First-principles data

Task: estimate the HSE06 with spin–orbit coupling result for p-type transport in rhombohedral Nb2Ru3Si2 (space group No. 160).
Answer: thermopower at room temperature for a doping level of 1e+18 cm⁻³ 541 uV/K, thermopower at room temperature for a doping level of 1e+19 cm⁻³ 345 uV/K, thermopower at room temperature for a doping level of 1e+20 cm⁻³ 165 uV/K and thermopower at room temperature for a doping level of 1e+21 cm⁻³ 67 uV/K